rev-vdW-DF2//r2SCAN+rVV10 predicts that the reaction HfCp(OMe)3 → C8H13HfO3* + H* (by C-H scission; HfCp(OMe)3 = (cyclopentadienyl)trimethoxohafnium) at a full inhibitor layer of butanethiol (bound by BuSH → C4H9S* + ½ H2; 5.7 per nm²), less one molecule per cell, on clean (0001) surface of ruthenium (1.57 nm² periodic slab model) (remark: not checked against measurements) has a ΔE_r for forming the adsorbed products from the non-interacting reactants of 0.32 eV.

r2SCAN+rVV10//rev-vdW-DF2 predicts that the elementary step cyclo[C(CCH)CHCHCHCHCH]* → cyclo[C(CCH)CCHCHCHCH]* + H* on the Mo(110) surface (remark: not checked against measurements) has a reaction energy with each species adsorbed separately of 0.15 eV.

HSE06-D3(BJ)//r2SCAN+rVV10 gives the reaction O-[C3H9Si]* + HfCp(OMe)3 → O-Hf(C5H5)(OMe)2* + [C3H9Si]OMe (HfCp(OMe)3 = (cyclopentadienyl)trimethoxohafnium) at a full inhibitor layer of (dimethylamino)trimethylsilane (bound by SiMe3(NMe2) + H* → SiC3H9* + C2H7N; 2.8 per nm²), less one molecule per cell, on a-SiO₂ with a surface OH coverage of 4.1 per nm² (1.45 nm² periodic slab model) (remark: not checked against measurements; one patch of a glass that a learned potential made; the separated products may be too high; the slab has a lower form) a reaction energy including product desorption, relative to the separated reactants of -0.09 eV.